Calculated properties

polar orthorhombic (Pca21) Hf0.5Zr0.5O2 with Ce on 6.25% of the cation sites, (111) film at -2% biaxial strain, one quasi-random Hf15Zr15Ce2O64 cell by r²SCAN (remark: not checked against measurements) -> mean static permittivity (at fixed strain) 23.8, static permittivity normal to the film (at fixed strain) 25.4, mean optical permittivity 5.02, static permittivity along the long axis a (at fixed strain) 20.5, static permittivity along b (at fixed strain) 25.2, static permittivity along the polar axis c (at fixed strain) 25.6
perovskite SrTiO3 with 1 Ga for Ti and 1 Nb for Ti in 4 formula units, lowest arrangement found, stress-free, space group P4, pseudocubic axes a ≤ b ≤ c, single domain at 0 K and fixed strain by r2SCAN+rVV10 with PBEsol's Born charges and ε∞ (remark: this method missed its lab check; functionals disagree over twofold along one direction; functionals disagree on whether it's polar; the cell is polar, so this may be a frozen ferroelectric's response; omits the quantum motion that keeps real SrTiO3 non-polar) -> mean static permittivity 202, static permittivity along a 243, static permittivity along b 243, static permittivity along c 120
tetragonal (P42/nmc) ZrO2 with Sr on 6.25% of the cation sites and compensating vacancies on 3.12% of the O sites, with the dopants filling adjacent cation planes in turn, normal to the polar phase's c axis, stress-free, Zr30Sr2O62 cell by PBEsol (remark: the same calculation in r2SCAN+rVV10 missed its lab check; the tetragonal cell is distorted, and is tetragonal only on average) -> mean static permittivity (at fixed strain) 32.9, lowest principal static permittivity (at fixed strain) 29.7, middle principal static permittivity (at fixed strain) 33.4, highest principal static permittivity (at fixed strain) 35.7
m-phase ZrO₂ (P21/c) containing scandium at 6.25% and niobium at 6.25% of all cations, no applied stress, one SQS realization with cell contents Zr₂₈Sc₂Nb₂O₆₄ by r2SCAN+rVV10 -> mean static permittivity (at fixed strain) 20.6, lowest principal static permittivity (at fixed strain) 16.5, middle principal static permittivity (at fixed strain) 21.8, highest principal static permittivity (at fixed strain) 23.4
polar o-HfO₂ with 3.12% of the cations replaced by Sr and 1.56% of the O sites left vacant as compensation, no applied stress, one SQS realization with cell contents Hf₃₁SrO₆₃ by LDA -> mean static permittivity (at fixed strain) 21.2, static permittivity along the long axis a (at fixed strain) 19.1, static permittivity along b (at fixed strain) 22.8, static permittivity along the polar axis c (at fixed strain) 21.6
charge-compensated Co-doped tetragonal Hf₀.₅Zr₀.₅O₂ (P42/nmc) with Co on 9.38% of cation sites and vacancies on 4.69% of O sites, no applied stress, one SQS realization with cell contents Zr₁₅Hf₁₄Co₃O₆₁ by r²SCAN (remark: the same calculation in r2SCAN+rVV10 missed its lab check; the tetragonal cell is distorted, and is tetragonal only on average) -> mean static permittivity (at fixed strain) 30.8, lowest principal static permittivity (at fixed strain) 22.8, middle principal static permittivity (at fixed strain) 29.9, highest principal static permittivity (at fixed strain) 39.7
perovskite phase of BaZrO₃, single-domain P1̄ phase at 0 K, (111) thin film with -2% in-plane biaxial strain, axes apc ≤ bpc ≤ cpc, strain held fixed by LDA (remark: not checked against measurements) -> mean static permittivity 40.6, static permittivity normal to the film 42.0, static permittivity along a 40.9, static permittivity along b 41.2, static permittivity along c 39.8
lanthanum- and cerium-doped Pca2_1 HfO₂ with the two dopants on 6.25% and 3.12% of the cation sites respectively and 1.56% of the O sites vacant for charge compensation, no applied stress, one SQS realization with cell contents Hf₂₉La₂CeO₆₃ by r2SCAN+rVV10 -> mean static permittivity (at fixed strain) 22.7, static permittivity along the long axis a (at fixed strain) 20.2, static permittivity along b (at fixed strain) 24.0, static permittivity along the polar axis c (at fixed strain) 24.1